First-principles data

We ran TASK on manganese hexafluorozirconate (space group R-3) and found that its calculated band-gap energy is 4.6 eV.